Simulation summary

According to rev-vdW-DF2, SiI2CH3 bound to the Si-terminated (210) face of HfSi (unit cell with b < c < a) has a shortest bond from adsorbate Si to surface Hf of 2.64 Å, a shortest bond from adsorbate I to surface Hf of 2.94 Å, a C-H bond length within the adsorbate of 1.10 Å, a C-Si bond length within the adsorbate of 1.90 Å and a longest Si-I bond length within the adsorbate of 2.75 Å.